First-principles data

According to hybrid DFT (HSE06), Zr2HfNbSe8 (space group C2/m, no. 12) (remark: doubtful: it includes the strain energy of another functional's geometry) has an energy of mixing from ZrNbSe4 and ZrHfSe4 in the P2/m structure of 18.26 meV/atom.